Calculated properties

Mg$_3$PCl$_3$ in Pm, #6 by HSE => effective mass of electrons 0.34 m_e